DFT results

According to AM05, Bi$_{3}$W$_{6}$Hf$_{6}$Sb [R3] (remark: doubtful: it includes the strain energy of another functional's geometry) has an enthalpy of mixing ΔH$_{mix}$ from the R32 end members Hf$_{3}$W$_{3}$Sb$_{2}$ and Hf$_{3}$W$_{3}$Bi$_{2}$ of 0.126 meV/atom.